Computed values

CH2C* → CHC* + H* on the Si-terminated TaSi2(10-12) surface was studied in harmonic transition-state theory on rev-vdW-DF2 (remark: this method missed its lab check on barriers; the surface itself rearranges), where its lg(k_fwd/s⁻¹) at 200 °C equals 2.9, its lg(k_fwd/s⁻¹) at 300 °C equals 4.7, its lg(k_fwd/s⁻¹) at 400 °C equals 6.1 and its log10 of the reverse reaction rate per site in s⁻¹ at unit coverages and 300 °C equals 4.1.

Within harmonic transition-state theory on r²SCAN+rVV10//rev-vdW-DF2, the elementary step Al(CH3)F2* + * → Al(CH3)F* + F* on Rh(211) (remark: the same calculation in rev-vdW-DF2 missed its lab check on barriers; the slab's lower magnetic state isn't used) is found to have a lg(k_fwd/s⁻¹) at 200 °C of 2.6, a lg(k_fwd/s⁻¹) at 300 °C of 4.5, a lg(k_fwd/s⁻¹) at 400 °C of 5.7, a log10 of the reverse reaction rate per site in s⁻¹ at unit coverages and 300 °C of 10.2 and a log₁₀ of the surface reaction probability per collision from the gas phase at 300 °C of 0.0.

Within rev-vdW-DF2 with HSE06 band edges, Ce on Zn's site in wurtzite ZnO (P63mc) (with the pure elements as reservoirs) (remark: not checked against measurements) is found to have a ΔHf (EF = E_VBM + Eg/2) of -4.92 eV and a favoured charge state with the Fermi energy at the middle of the band gap of 2 e.

The reaction O-H* + Ru(cymene)(chd) → O-Ru(chd)(cymene·H)* (Ru(cymene)(chd) = (1,3-cyclohexadiene)(p-cymene)ruthenium) at a full inhibitor layer of bis(dimethylamino)dimethylsilane (bound by SiMe2(NMe2)2 + H* → SiC4H12N* + C2H7N; 2.1 per nm²) on amorphous SiO2 with 4.1 OH per nm² (1.45 nm² cell, gas at 10 Pa) was studied in transition-state theory on HSE06-D3(BJ)//r²SCAN+rVV10 (remark: not checked against measurements; from a constrained structure, not a true saddle; one patch of a glass that a learned potential made; the product can fall back, so it assumes a further step that takes 1 s; the slab has a lower form; with estimated vibrations), where its log₁₀ of the net reaction rate per surface site (s⁻¹) at 150 °C, side reactions ignored equals -32.0, its log₁₀ of the net reaction rate per surface site (s⁻¹) at 250 °C, side reactions ignored equals -29.0 and its log₁₀ of the net reaction rate per surface site (s⁻¹) at 350 °C, side reactions ignored equals -27.0.

a V_O + NH complex near the a-HfO2/a-In3GaZn2O8 interface (0.5 angstroms inside the In3GaZn2O8 (amorphous) from interface 1) was studied in HSE06 (remark: one site in one model), where its net spin moment of the cell at charge 0 equals 0.00 μB.

Within PBEsol, zinc-blende-type GaN alloyed with Mg and Zr at cation fractions of 8.33% and 8.33%, respectively (fully relaxed, single Ga40Mg4Zr4N48 SQS) (remark: not checked against measurements) is found to have an energy above the wurtzite phase of 17.4 meV per formula unit.

Within HSE06 on r²SCAN+rVV10 geometries, Hf0.5Zr0.5O2 (polar orthorhombic Pca2₁) doped with Ba on 6.25% of the cation sublattice and charge-balanced by vacancies on 3.12% of O sites ((001) film, εxx = εyy = -2%, single SQS cell (Hf15Zr15Ba2O62)) (remark: not checked against measurements) is found to have a theoretical band-gap energy (counting any defect levels) of 5.39 eV.

Within HSE06 on r²SCAN geometries, an O atom (bonded to 1 Ga and 2 Zn; 2.88 Å from the defect) at an O vacancy holding two H (charge +2; as one H on metal and a hydroxyl; the missing O was bonded to 2 In and 1 Ga; nearest metals Ga at 1.7 Å, In at 2.0 Å, In at 2.4 Å, Ga at 3.3 Å and Zn at 3.8 Å) in amorphous InGaZnO4 of low density (4.75 g/cm³) (remark: such values missed their lab check; a learned potential made the glass) is found to have a ¹⁷O quadrupole coupling C_Q (eQV_zz/h) of 4.45 MHz.

Within PBEsol ΔSCF on r²SCAN+rVV10 geometries, an O atom (in C2HF3O2; bonded to C, and to Si of the surface) of reacted CF3COOH (inserted into a surface Si-Si bond) on chlorine-passivated Si(100)-2×1 surface with a single Cl on every dimer atom (adsorbate coverage of 0.85 per nm²) (remark: other products may be lower) is found to have an O 1s binding energy (referenced to the vacuum level of the adsorbate-free surface, calibrated to one measured line) of 537.61 eV.

The band of the bend of OH bonded to Hf (one mode per cell) at the reacting site before the step O-H* + Hf(OMe)4 → O-Hf(OMe)3* + MeOH on hydroxylated monoclinic HfO2(-111), with 2.3 terminal OH and 2.3 bridging OH per nm² (1.3 nm² cell) was studied in PBEsol (remark: not checked against measurements), where its IIR per cell (E ⊥ surface) equals 16 km/mol.

InCl3 on an unpassivated Ge(100) wafer surface, p(2×2) with buckled dimers (coverage 0.78 per nm², reacted: split into In (unbound) and 3 × Cl (on Ge), 3 In-Cl bonds opened) was studied in HSE06-D3//r²SCAN+rVV10 (remark: the same calculation in r2SCAN+rVV10 missed its lab check; counts from the monomer, though the vapour can be largely dimers; other products may be lower), where its E_ads for reactive adsorption from the gas phase (negative if exothermic) equals -3.29 eV.

dissociative ionization of gaseous POBr2 into PBr2 + O⁺ + 2 e⁻ by electron impact was studied in r²SCAN-D4//ωB97X-D3(BJ) (remark: not checked against measurements), where its thermochemical threshold at 0 K equals 18.71 eV.

Within r²SCAN ΔSCF on r²SCAN+rVV10 geometries, a C atom (in C2H6Al; bonded to 3 H and Al, and to Al of the surface) of reacted AlMe2Cl (split into C2H6Al (on Al and O) and Cl (on Al)) on bare amorphous Al2O3 (coverage 0.90 per nm²) (remark: not checked against measurements; one small patch, and a learned potential made the glass; other products may be lower) is found to have a ΔEB(C 1s) relative to gaseous Me2AlCl (reference C bound to 3 H and Al) of 0.64 eV, an initial-state part of the C 1s shift (relative to C bonded to 3 H and Al in gaseous AlMe2Cl) of 1.55 eV and a final-state (screening) part of the C 1s shift (relative to C bonded to 3 H and Al in gaseous AlMe2Cl) of -0.91 eV.

Within transition-state theory on rev-vdW-DF2//r²SCAN+rVV10 (no better than guessing on published processes), the initial uptake of MoO2Cl2 with no inhibitor on bare CoSi2(111), ending in a Si-Co-Si trilayer versus amorphous HfO2 with 6.7 OH per nm² (precursor pressure of 10 Pa) (remark: this method missed its lab check on sticking probabilities; first steps on ideal surfaces, not a film's selectivity; one patch of a glass that a learned potential made; the limits are for a further step that takes 1 s or no time; this approach missed its lab check on selectivity; uptake on CoSi2(111) may be too high) is found to have a lower-bound log₁₀ uptake-rate ratio, CoSi2(111)/HfO2, at 550 °C of -3.3 and an upper limit of log10 of the uptake rate on CoSi2(111) over that on HfO2 at 550 °C of 0.4.

Within r²SCAN+rVV10//rev-vdW-DF2, the step MoBr* + H* ⟶ HBr* + Mo* on the Mo(110) slab (remark: this method puts whole depositions too far uphill) is found to have a reaction energy at infinite separation of the adsorbed species of 2.46 eV.

Within rev-vdW-DF2, Nb in place of one Si atom 0.5 Å below the Si-terminated tetragonal MoSi2(112) surface (Nb relaxes off the site) (remark: this method missed its lab check on pure metals) is found to have an energy to replace one silicon atom with niobium using the elemental solids as reservoirs of 1.05 eV and an energy of segregation from the corresponding site 4.4 Å deep to this site (negative if favorable) of -0.50 eV.

oxygen interstitial close to the amorphous Al2O3/amorphous InGaZnO4 interface (0.5 Å from interface 1 in a-InGaZnO4, bonded to 1 O for q = +2 and to 2 Ga + 1 Zn for q = -2, EF at the VBM of a-InGaZnO4, relative to O2 molecules) was studied in r2SCAN (remark: one site in one model; includes a wider rearrangement of the stack; the defect moves or rebonds away from this site; not checked against measurements), where its formation energy for a defect charge of -1 equals 1.93 eV.

Within CCSD(T)//ωB97X-D3(BJ), the gas-phase ion-pair formation e⁻ + pyridine → C5H4N⁺ (SMILES [c]1ccncc1) + H⁻ + e⁻ (remark: not checked against measurements) is found to have a thermochemical threshold at 0 K of 12.50 eV.

Within r²SCAN+rVV10//rev-vdW-DF2, the reaction Ir(MeCp)(cod)* → Ir(cyclo[CCH2CH2CHCHCH2CH2CH])(MeCp)* + H* on Ir(111) precovered with 1.2 (MeCp) per nm² (1.61 nm² cell, cod: 1,5-cyclooctadiene) (remark: the same calculation in rev-vdW-DF2 missed its lab check on clean surfaces' barriers; the barrier may be too high, as the path starts above the reactants' lowest state) is found to have an ETS − EIS, with the adsorbed reactant as initial state of 0.55 eV.

Within r²SCAN+rVV10, wurtzite AlN alloyed with Zn and Zr at 8.33% and 8.33% of the cation sites, respectively ((0001) film, εxx = εyy = -2%, single SQS cell (Al40Zn4Zr4N48)) is found to have a mean net Bader charge of Al of 2.50 e, a mean net Bader charge of Zn of 1.09 e, a mean net Bader charge of Zr of 2.28 e and a mean net Bader charge of N of -2.36 e.

Within ωB97M-V//ωB97X-D3(BJ), the gas-phase dissociation In(C5Me5)Me2⁺ → InMe2 + C5Me5⁺ (remark: not checked against measurements) is found to have a dissociation energy D_0 of 2.64 eV.

Within ωB97M-V/SMD//B3LYP-D4 with no outer waters, the dication [Sn(C3H4N2)(H2O)3]²⁺ in water (distorted seesaw, singlet, ligand bound by 1 ring N, protonated at ring N; ligand, in any protonation state: pyrazole) is found to have a Wiberg bond index between Sn and the ring N of the ligand of 0.48, a lowest Wiberg index between tin and an aqua ligand of 0.26 and a greatest Sn–Ow Wiberg index among the water ligands of 0.34.

The reaction OH* + BuSH → SBu* + H2O (BuSH = butanethiol) on Si0.5Ge0.5(100), with OH on each dimer's Si and H on its Ge, on alternate sides of the row (1.22 nm² cell) was studied in ωB97M-V//r²SCAN+rVV10 (remark: not checked against measurements; one random arrangement of the alloy), where its adsorbed-product state energy with respect to the isolated reactants equals -0.58 eV, its energy of the separated products relative to the separated reactants equals -0.06 eV, its overall reaction energy, separated reactants to separated products (annealed surface) equals -0.18 eV and its desorption energy E_des of the gas-phase product equals 0.52 eV.

Within r2SCAN, an O atom (bonded to 2 In and 1 Ga; 2.02 Å from the defect) at an O vacancy (charge +2; the missing O was bonded to 4 In; nearest metals In at 2.1 Å, In at 2.2 Å, In at 2.5 Å, In at 2.7 Å and Ga at 3.7 Å) in amorphous In-Ga oxide (In:Ga = 1:1) (remark: such values missed their lab check; a learned potential made the glass) is found to have a ¹⁷O quadrupole coupling C_Q (eQV_zz/h) of 5.92 MHz and a quadrupolar asymmetry of 0.13.